Calculated properties

r2SCAN+rVV10 run on film of cubic RuAl(110) on orthorhombic InOF(101) (remark: this method failed a lab check: work of separation) finished: work of separation = 1.95 J/m²
r2SCAN+rVV10 run on Ta(110) deposited on In2O3(110) (bixbyite structure) (remark: this method failed its lab check) finished: work of separation = 3.30 J/m², Wad (capped at 2γ_metal) = 3.30 J/m², wetting angle θ = 81 degrees
r2SCAN+rVV10 run on P21/c Bi2O3(010) on C2/c LuNbO4(010) finished: work of separation = 0.44 J/m², smallest cross-interface atomic separation = 2.20 angstrom, interface dipole barrier = -0.64 eV
r2SCAN+rVV10 run on Fe(110) on Ta-ended Ta2N(0001) (ε-Fe2N structure) (remark: this method failed its lab check) finished: work of separation = 5.01 J/m², Wad (capped at 2γ_metal) = 5.01 J/m², wetting angle θ = 40 degrees
r2SCAN+rVV10 run on bilayer Mg2Al2Se5 (remark: this method failed a lab check: work of separation) finished: work of separation = 0.24 J/m²
r2SCAN+rVV10 run on film of monoclinic Y2SiO5(11-1) on cubic Mg2Sn(111) finished: work of separation = 1.18 J/m², smallest cross-interface atomic separation = 1.97 angstrom, interface dipole barrier = -1.36 eV
r2SCAN+rVV10 run on bilayer SrB2Se6 (remark: this method failed a lab check: work of separation) finished: work of separation = 0.435 J/m²
r2SCAN+rVV10 run on film of TiSi2(010) [Cmcm] on orthorhombic perovskite SrRuO3(010) finished: work of separation = 4.32 J/m², smallest cross-interface atomic separation = 1.85 angstrom, work function difference (film minus the substrate) = -1.08 eV
r2SCAN+rVV10 run on R-3c Ga2O3(0001) on Pnma LaAsTe(100) finished: work of separation = 1.44 J/m², smallest cross-interface atomic separation = 2.42 angstrom, interface dipole barrier = 1.07 eV
r2SCAN+rVV10 run on Zr(0001) deposited on O-terminated PdCoO2(0001) (delafossite structure) (remark: this method failed its lab check) finished: work of separation = 5.98 J/m², Wad (capped at 2γ_metal) = 3.90 J/m², wetting angle θ = 0 degrees
r2SCAN+rVV10 run on film of hexagonal Hf(0001) on cubic SrMg(110) finished: work of separation = 1.99 J/m², smallest cross-interface atomic separation = 3.01 angstrom, work function difference (film minus the substrate) = 1.71 eV
r2SCAN+rVV10 run on film of α-BiTaO4(010) on hexagonal AlN(11-20) finished: work of separation = 1.56 J/m², smallest cross-interface atomic separation = 1.90 angstrom, interface dipole barrier = -2.24 eV
r2SCAN+rVV10 run on film of hexagonal HfB2(11-20) on tetragonal WO3(001) (remark: this method failed a lab check: work of separation) finished: work of separation = 2.36 J/m²
r2SCAN+rVV10 run on Sc(0001) deposited on Al-terminated V2AlC(0001) (211 MAX structure) (remark: this method failed its lab check) finished: work of separation = 3.23 J/m², Wad (capped at 2γ_metal) = 3.00 J/m², wetting angle θ = 0 degrees
r2SCAN+rVV10 run on film of L10 MnPt(101) on orthorhombic SiSe2(100) (remark: this method failed a lab check: work of separation) finished: work of separation = 1.23 J/m²
r2SCAN+rVV10 run on film of orthorhombic TlAgTe(100) on cubic ZnS(100) finished: work of separation = 0.55 J/m², smallest cross-interface atomic separation = 2.57 angstrom, interface dipole barrier = -0.42 eV